Simulation summary

ordered Si$_{0.75}$Ge$_{0.25}$C in #8, Cm site ordering, fraction of unlike pairs = 38% / GFN1-xTB (tight binding) / total energy with respect to the Cm configuration with 42% unlike-atom pairs -0.049 meV atom⁻¹
ordered PbS$_{0.625}$Se$_{0.375}$ in #12, C2/m site ordering, fraction of unlike pairs = 46% / WC (remark: doubtful: it includes the strain energy of another functional's geometry) / total energy with respect to the Cm configuration with 42% unlike-atom pairs -1.006 meV atom⁻¹
Ga5NPAs3 in P1, Cm order with 37% unlike pairs / r2SCAN / total energy with respect to the Cm configuration with 42% unlike-atom pairs 4.214 meV atom⁻¹
Ga2AlB2As5 in Cm / LDA (remark: doubtful: it includes the strain energy of another functional's geometry) / total energy with respect to the Cm configuration with 42% unlike-atom pairs -5.282 meV atom⁻¹
ordered Mg$_{0.25}$Zn$_{0.75}$Se in #8, Cm site ordering, fraction of unlike pairs = 46% / HSEsol (remark: doubtful: it includes the strain energy of another functional's geometry) / total energy with respect to the Cm configuration with 42% unlike-atom pairs -1.653 meV atom⁻¹
W$_{2}$MoSe$_{3}$STe$_{2}$ in #1, Cm site ordering, fraction of unlike pairs = 17% / optB86b-vdW (remark: doubtful: it includes the strain energy of another functional's geometry) / total energy with respect to the Cm configuration with 42% unlike-atom pairs -6.333 meV atom⁻¹